DFT results

C20H10N2 (No. 2) (at 4.5 GPa) was studied in PBEsol+D3, where its theoretical minimum vertical band gap equals 0.410 eV.

TaSe5 (No. 63) (+1% biaxial strain in the (100) plane, other dimensions held) was studied in HSEsol, where its theoretical E_gap equals 0.00 eV.

Tl2Se5 (No. 12) was studied in GGA-PBEsol (remark: doubtful: the gap is so narrow that the bands may be crossed or inverted), where its theoretical E_gap equals 0.08 eV.

Within GGA-PBEsol, Nb2TiWC4 (No. 156) is found to have a min. optical phonon freq. at Γ (imag. as negative) of 95.90 cm^-1.

Within PBE0, ordered Sn0.1Ge0.1Si0.8 (No. 44) (+2% uniaxial strain along [001]) is found to have a theoretical E_gap of 1.43 eV.

Within HSE, Ru2CoNi2Al3 (No. 160) (+1% uniaxial strain along [1-100]) (remark: doubtful: the cells may be in different spin or electronic states, so their differences needn't come from the stated change) is found to have a magnetization M of 0.42 μ_B/atom.

MoAu5 (No. 10) (+0.8% biaxial strain in the (001) plane) was studied in PBEsol+DMFT, where its theoretical E_gap equals 0.00 eV.

Within WC, WMo (Cmm2) (+1% biaxial strain in the (001) plane) is found to have an atomic volume of 15.8 Å³ per atom.

In2Al4N3P3 (P3m1) was studied in r²SCAN, where its enthalpy of formation equals -0.54 eV atom⁻¹.

In experiments on unstrained SiC (4H, P63mc), the hole mass is 1 m_e (300 K). Within DFT-LDA, 4H-SiC (No. 186) (+2.4% shear strain between [1-100] and [0001]) is found to have a directionally averaged hole effective mass (harmonic mean) of 0.662 m_0.

Ti6Ge2Ta (P-62m) was studied in GGA-PBEsol, where its density of states N(E) averaged over approximately EF ± 0.2 eV equals 0.909 states/eV per atom, its Voigt–Reuss–Hill shear modulus equals 53.98 GPa, its polycrystalline Young's modulus (Hill) equals 142.1 GPa, its C11 equals 209.1 GPa, its C12 equals 100.7 GPa and its C13 equals 106.1 GPa.

NbW2MoS8 (No. 156) was studied in HSE12, where its density of states N(E) averaged over approximately EF ± 0.4 eV equals 0.157 states/eV per atom.